Computed values

Q: What does r2SCAN meta-GGA give for WNb3Hf2N6 [Amm2]?
A: The density is 11.52 g/cm^3, the mean nearest-neighbour distance is 2.188 Å, the unit-cell edge length a is 5.600 Å, the lattice parameter b is 2.994 Å, the lattice parameter c is 15.53 Å and the average nearest-neighbor distance at the 6-coordinate W site is 2.160 Å.

Q: What does DFT (PBEsol) give for KSbF6 (potassium hexafluoroantimonate) [Fm-3m]?
A: The density is 2.464 g/cm^3, the mean nearest-neighbour distance is 1.995 Å, the unit-cell edge length a is 9.049 Å and the average nearest-neighbor distance at the 6-coordinate K site is 2.618 Å.
Experiment gives KSbF6 (cubic, Ia-3) a density of 3.457 g/cm³.

Task: estimate the r2SCAN meta-GGA result for W4SiC [P4/mcc].
Answer: density 16.26 g/cm^3, mean nearest-neighbour distance 2.347 Å, unit-cell edge length a 5.608 Å, lattice parameter c 5.036 Å and average nearest-neighbor distance at the 6-coordinate Si site 2.541 Å

Q: What does HSE06 hybrid DFT give for Hg2Zn2SSe3 [R3m]?
A: The density is 6.558 g/cm^3, the mean nearest-neighbour distance is 2.493 Å, the unit-cell edge length a is 4.148 Å, the lattice parameter c is 40.84 Å and the average nearest-neighbor distance at the 4-coordinate Zn site is 2.486 Å.

Task: estimate the r2SCAN+D3(BJ) result for PtZr2HfSe8 [C2/m].
Answer: density 6.708 g/cm^3, mean nearest-neighbour distance 2.603 Å, unit-cell edge length a 12.33 Å, lattice parameter b 7.434 Å, lattice parameter c 14.23 Å and lattice angle β of the conventional cell 115.6 deg

Q: What does DFT (PBEsol) give for EuSe2 (europium diselenide) [I4/mmm]?
A: The density is 7.344 g/cm^3, the mean nearest-neighbour distance is 2.895 Å, the unit-cell edge length a is 4.020 Å, the lattice parameter c is 17.35 Å and the minimum Eu–neighbor distance d_min is 2.922 Å.

Q: What does DFT (PBEsol) give for In3GeBi [P21/m]?
A: The density is 8.127 g/cm^3, the mean nearest-neighbour distance is 2.950 Å, the unit-cell edge length a is 4.520 Å, the lattice parameter b is 4.975 Å, the lattice parameter c is 11.51 Å and the lattice angle β of the conventional cell is 98.81 deg.

Q: What does HSE06 hybrid DFT give for HfCs2I3Cl3 [Fmm2]?
A: The density is 4.125 g/cm^3, the mean nearest-neighbour distance is 2.924 Å, the unit-cell edge length a is 11.18 Å, the lattice parameter b is 11.51 Å, the lattice parameter c is 11.65 Å and the average nearest-neighbor distance at the 3-coordinate Hf site is 2.417 Å.

Q: What does DFT (PBEsol) give for CoPt2Fe [Pmmm]?
A: The density is 15.89 g/cm^3, the mean nearest-neighbour distance is 2.638 Å, the unit-cell edge length a is 2.674 Å, the lattice parameter b is 3.685 Å, the lattice parameter c is 5.355 Å and the average nearest-neighbor distance at the 12-coordinate Co site is 2.648 Å.

Q: What does r2SCAN meta-GGA give for Ru5Mo2W3 [P4/mmm]?
A: The density is 14.15 g/cm^3, the mean nearest-neighbour distance is 2.735 Å, the unit-cell edge length a is 2.766 Å, the lattice parameter c is 19.16 Å and the average nearest-neighbor distance at the 12-coordinate W site is 2.748 Å.

Q: What does DFT (PBEsol) give for Co3IrSc4 [P4/mmm]?
A: The density is 7.603 g/cm^3, the mean nearest-neighbour distance is 2.682 Å, the unit-cell edge length a is 3.109 Å, the lattice parameter c is 12.40 Å and the average nearest-neighbor distance at the 8-coordinate Ir site is 2.737 Å.

Q: What does DFT (PBEsol) give for MnAg2BaTe4 [I222]?
A: The density is 6.508 g/cm^3, the mean nearest-neighbour distance is 2.707 Å, the unit-cell edge length a is 7.267 Å, the lattice parameter b is 7.830 Å, the lattice parameter c is 8.236 Å and the average nearest-neighbor distance at the 3-coordinate Te site is 2.760 Å.

Q: What does r2SCAN meta-GGA give for AuZrF6 [Fm-3m]?
A: The density is 4.319 g/cm^3.

Task: estimate the DFT (PBEsol) result for NiAg2GeSe4 [Pmn21].
Answer: density 6.014 g/cm^3, mean nearest-neighbour distance 2.368 Å, unit-cell edge length a 7.635 Å, lattice parameter b 7.135 Å, lattice parameter c 6.719 Å and average nearest-neighbor distance at the 4-coordinate Ni site 2.277 Å

Q: What does r2SCAN meta-GGA give for WV4C5 [P3m1]?
A: The density is 7.055 g/cm^3, the mean nearest-neighbour distance is 1.986 Å, the unit-cell edge length a is 3.460 Å, the lattice parameter c is 10.16 Å and the average nearest-neighbor distance at the 4-coordinate V site is 2.007 Å.

Task: estimate the r2SCAN meta-GGA result for MgSb2O6 [C2/m].
Answer: density 5.459 g/cm^3, mean nearest-neighbour distance 1.936 Å, unit-cell edge length a 9.921 Å, lattice parameter b 3.819 Å, lattice parameter c 6.606 Å and lattice angle β of the conventional cell 117.8 deg
In the lab, MgSb2O6 (byströmite, P42/mnm) shows a density of 5.99 g/cm³ (calculated from X-ray cell).

Task: estimate the r2SCAN meta-GGA result for AlPt2Lu [Fm-3m].
Answer: density 14.34 g/cm^3, mean nearest-neighbour distance 2.813 Å, unit-cell edge length a 6.497 Å and average nearest-neighbor distance at the 8-coordinate Lu site 2.813 Å

Q: What does r2SCAN meta-GGA give for Sn2Be2P3Sb [C2]?
A: The density is 4.493 g/cm^3, the mean nearest-neighbour distance is 2.312 Å, the unit-cell edge length a is 12.44 Å, the lattice parameter b is 5.585 Å, the lattice parameter c is 5.571 Å and the lattice angle β of the conventional cell is 116.1 deg.

Q: What does r2SCAN meta-GGA give for NbTaPbBaO6 [F-43m]?
A: The density is 8.745 g/cm^3, the mean nearest-neighbour distance is 2.197 Å, the unit-cell edge length a is 8.156 Å and the average nearest-neighbor distance at the 12-coordinate Pb site is 2.884 Å.

Task: estimate the r2SCAN meta-GGA result for AlZr3C [Pm-3m] (biaxial ε∥ = +1%, (001) plane).
Answer: density 5.542 g/cm^3, mean nearest-neighbour distance 2.453 Å, d_min(Zr–first shell) 2.249 Å, d_max from Zr to its first coordination shell 2.282 Å and strain perpendicular to the (001) plane -0.472 %

Q: What does r2SCAN+rVV10 give for Sn2GeZnS4 [Pm]?
A: The density is 4.505 g/cm^3, the mean nearest-neighbour distance is 2.416 Å, the unit-cell edge length a is 4.736 Å, the lattice parameter b is 3.786 Å, the lattice parameter c is 10.35 Å and the lattice angle β of the conventional cell is 90.08 deg.

Q: What does r2SCAN meta-GGA give for Cu4S3 [I41/amd]?
A: The density is 4.351 g/cm^3, the mean nearest-neighbour distance is 2.180 Å, the unit-cell edge length a is 6.768 Å, the lattice parameter c is 11.68 Å and the average nearest-neighbor distance at the 4-coordinate S site is 2.236 Å.

Q: What does r2SCAN+D3(BJ) give for WReS2Se2 [Pm]?
A: The density is 8.532 g/cm^3, the mean nearest-neighbour distance is 2.431 Å, the unit-cell edge length a is 5.671 Å, the lattice parameter b is 3.168 Å, the lattice parameter c is 12.83 Å and the lattice angle β of the conventional cell is 90.11 deg.

Task: estimate the r2SCAN meta-GGA result for PbPd [Cmcm].
Answer: density 11.78 g/cm^3, mean nearest-neighbour distance 2.812 Å, unit-cell edge length a 4.281 Å, lattice parameter b 7.411 Å, lattice parameter c 5.573 Å and average nearest-neighbor distance at the 6-coordinate Pb site 2.837 Å